DFT results

## ZnCd₆S₂Se₅ [#160]
r2SCAN meta-GGA results
electron band mass: 0.11 m_e

## Sn₂S₃Se [#156]
r2SCAN+rVV10 results
electron band mass: 0.37 m_e

## bromine pentafluoride (BrF₅) [#36]
OFR2 results
electron band mass: 3.11 m_e

## InCs₂Sb [#11]
AM05 results
remark: doubtful
electron band mass: 0.60 m_e

## CdAgCsSe₂ [#119]
WC results
electron band mass: 0.14 m_e

## PSeSN₃Cl₂ [#2], constrained to the VSeSN₃Cl₂ lattice
rev-vdW-DF2 results
electron band mass: 1.55 m_e

## BaTl2Se2O8 [R-3m]
DFT (PBEsol) results
electron band mass: 0.56 m_e

## bismuth tungstate (Bi₂WO₆) [#41]
DFT (PBEsol) results
remark: doubtful
electron band mass: 1.64 m_e

## C₁₄H₁₄Cl₂N₂O₄Pt [#15], under 6 GPa
HSE06+D3 results
electron band mass: 2.80 m_e

## C₃₀H₁₂O₄ [#2], under 6 GPa
r2SCAN+D3(BJ) results
electron band mass: 1.89 m_e

## C₆H₆Br₂N₂O [#2], constrained to the C₆H₆I₂N₂O lattice
rVV10 results
remark: doubtful
electron band mass: 3.86 m_e

## TiZrMg₂N₄ [#10]
MS-PBEl results
remark: doubtful
electron band mass: 0.41 m_e

## C₁₆H₁₂Te₂ [#14]
rVV10 results
remark: doubtful: the cell isn't fully relaxed
electron band mass: 6.32 m_e

## C2N2S [Pbca], +3% biaxial strain in the (100) plane
rVV10 results
electron band mass: 1.79 m_e

## 3C-silicon carbide, +1% biaxial strain parallel to (111)
GFN1-xTB (tight binding) results
electron band mass: 0.43 m_e
measured: unstrained SiC (3C, F-43m): electron mass = 0.32 m_e (conductivity)

## MgHfTiO5 [Cmc21], +2.4% biaxial strain in the (001) plane
r2SCAN meta-GGA results
remark: doubtful
electron band mass: 3.26 m_e

## SnCdLi₂S₄ [#121]
DFT (PBEsol) results
electron band mass: 0.24 m_e

## PdSBr [#12]
MS2 results
electron band mass: 0.65 m_e

## rosiaite (lead metaantimonate), -4.5% (0001) biaxial strain, out-of-plane dimension fixed
LAK results
electron band mass: 0.41 m_e

## carbon diselenide (CSe₂) [#136], under 3 GPa
DFT-LDA results
electron band mass: 0.53 m_e

## GST124 (GeSb₂Te₄), nanosheet
DFT (PBEsol) results
electron band mass: 0.09 m_e

## Pd₄Te₃SeBr₈ [#8]
r2SCAN+D3(BJ) results
remark: doubtful
electron band mass: 0.69 m_e

## Cd₅Mg₂STe₆ [#8], -2% uniaxial deformation along [010]
DFT (PBEsol) results
electron band mass: 0.10 m_e

## CBrAs [#160], -1.5% (0001) biaxial strain, out-of-plane dimension fixed
TASK results
remark: doubtful
electron band mass: 2.89 m_e